Computed values

Pb₄Sn₃Se₂Te₅ [Cm, No. 8], neutral vacant Te site (site 3 of 5), supercell size: 42 atoms, reference: pure elements by PBEsol → E_f 2.2 eV
Y₆PAs₅ [C2/m, No. 12], neutral vacant As site (site 2 of 3), supercell size: 36 atoms, reference: pure elements by HSE06 (remark: doubtful: it includes the strain energy of another functional's geometry) → E_f 3.5 eV
RuPtAl₄ [R3̄m, No. 166], neutral antisite Ru on the Al sublattice (4-fold site), supercell size: 24 atoms, reference: pure elements by mBEEF (remark: doubtful: it includes the strain energy of another functional's geometry) → E_f 2.1 eV
SrCaPt₈B₂ [P3̄1m, No. 162], neutral vacant Pt site (13-fold site), supercell size: 36 atoms, reference: pure elements by PET-OMAD-S (machine-learned potential) → E_f 1.9 eV
CsKCd₂Sb₂ [P3̄m1, No. 164], neutral vacant Sb site, supercell size: 24 atoms, reference: pure elements by LDA (remark: doubtful: it includes the strain energy of another functional's geometry) → E_f 2.3 eV
YCo2Zn [R3m], neutral Zn-on-Co antisite (site 1 of 2), 32-atom cell, from the pure elements by SOGGA (remark: doubtful: it includes the strain energy of another functional's geometry) → E_f -0.2 eV
Nb5SiAs2 [C2/c], neutral Si vacancy, 32-atom cell, from the pure elements by rev-vdW-DF2 (remark: doubtful: it includes the strain energy of another functional's geometry) → E_f 2.7 eV
Ti₇Al [Fm3̄m, No. 225], neutral vacant Ti site (next to 12 Ti), Al-rich environment, 32 atoms per supercell by PET-OMat-S (machine-learned potential) → E_f 1.0 eV
Ba₈Sr₆Ir [R3̄, No. 148], neutral C interstitial, supercell size: 30 atoms, reference: pure elements by optPBE-vdW (remark: doubtful: it includes the strain energy of another functional's geometry) → E_f 1.0 eV
Sn₂Ge₅Si₉ [P1, No. 1], neutral vacant Si site (site 2 of 9), supercell size: 32 atoms, reference: pure elements by optB88-vdW (remark: doubtful: it includes the strain energy of another functional's geometry) → E_f 1.1 eV
Hf3CuZn8 [Cm], neutral Zn vacancy (site 4 of 4), 36-atom cell, from the pure elements by AM05 (remark: doubtful: it includes the strain energy of another functional's geometry) → E_f 1.5 eV
Y5Sc3Sb8 [R-3m], neutral Sc-on-Y antisite (site 2 of 3), 32-atom cell, from the pure elements by r²SCAN → E_f 0.5 eV
ZrTa₂AlC₂ [P6₃/mmc, No. 194], neutral vacant Al site, supercell size: 48 atoms, reference: pure elements by HSE06 (remark: doubtful: it includes the strain energy of another functional's geometry) → E_f 3.6 eV
MnGeCl₄ [C2/m, No. 12], neutral antisite Cl on the Ge sublattice, supercell size: 36 atoms, reference: pure elements by r²SCAN (remark: doubtful: it includes the strain energy of another functional's geometry) → E_f 3.8 eV
HgZn2S3 [Pmm2], neutral Zn vacancy (site 1 of 3), 48-atom cell, from the pure elements by WC → E_f 3.4 eV
GdFeSi [P4/nmm, No. 129], neutral Fe self-interstitial, supercell size: 24 atoms, reference: pure elements by MACE-MPA-0 (machine-learned potential) → E_f 1.9 eV
MgGa₅ [R32, No. 155], neutral vacant Mg site, Ga-rich environment, 24 atoms per supercell by HSE06 (remark: doubtful: it includes the strain energy of another functional's geometry) → E_f 0.6 eV
Engel's salt (KMgH₉C₂O₁₀), neutral vacant H site (site 4 of 5), supercell size: 46 atoms, reference: pure elements by HSE06 → E_f 3.2 eV
Li₃SbNi₂O₆ [C2/m, No. 12], neutral vacant Ni site, supercell size: 36 atoms, reference: pure elements by HSE06 (remark: doubtful: it includes the strain energy of another functional's geometry) → E_f 5.2 eV
HfGeO₄ [I4₁/amd, No. 141], neutral H interstitial, supercell size: 36 atoms, reference: pure elements by HSE06 → E_f 2.3 eV
KNaSn2Cl6 [R3], neutral Sn interstitial, 30-atom cell, from the pure elements by LDA (remark: doubtful: it includes the strain energy of another functional's geometry) → E_f 1.2 eV
Hf₂Ti₃VN₆ [Pm, No. 6], neutral antisite Hf on the Ti sublattice (site 2 of 3), supercell size: 24 atoms, reference: pure elements by HSE06 (remark: doubtful: it includes the strain energy of another functional's geometry) → E_f 0.0 eV
Mg₃Cu₈In [Cm, No. 8], neutral antisite Cu on the Mg sublattice (next to 12 Cu, 1 In and 3 Mg), supercell size: 36 atoms, reference: pure elements by r²SCAN (remark: doubtful: it includes the strain energy of another functional's geometry) → E_f 0.9 eV
MoZnInF6 [P312], neutral Cu interstitial, 27-atom cell, from the pure elements by HSE06 (remark: doubtful: it includes the strain energy of another functional's geometry) → E_f 3.0 eV
CdZn₄SeTe₄ [Cm, No. 8], neutral antisite Cd on the Te sublattice (site 4 of 4), supercell size: 30 atoms, reference: pure elements by LDA (remark: doubtful: it includes the strain energy of another functional's geometry) → E_f 3.2 eV
HfTiSe₃Te [P2₁/m, No. 11], neutral Cu interstitial, supercell size: 24 atoms, reference: pure elements by r²SCAN (remark: doubtful: it includes the strain energy of another functional's geometry) → E_f 0.3 eV
Cr₂Ni₉Sn [P4/mmm, No. 123], neutral vacant Sn site, supercell size: 48 atoms, reference: pure elements by PBEsol → E_f 2.5 eV
BaYCo₄P₄ [P4/mmm, No. 123], neutral N interstitial, supercell size: 40 atoms, reference: pure elements by LDA (remark: doubtful: it includes the strain energy of another functional's geometry) → E_f -0.6 eV
CaNi8 [I4/mmm], neutral Ni vacancy (next to 1 Ca and 11 Ni), 27-atom cell, Ca-rich by PBEsol → E_f 1.2 eV
FeCo₂PtNi₄ [P4mm, No. 99], neutral antisite Ni on the Pt sublattice, supercell size: 32 atoms, reference: pure elements by PET-OMat-S (machine-learned potential) → E_f 0.3 eV
HgZn₅S₆ [P3m1, No. 156], neutral vacant Zn site (site 3 of 5), supercell size: 36 atoms, reference: pure elements by r2SCAN+SOC → E_f 4.5 eV
Rb₂As₂SSe₃ [P1, No. 1], neutral S self-interstitial, supercell size: 32 atoms, reference: pure elements by HSE06 → E_f 0.4 eV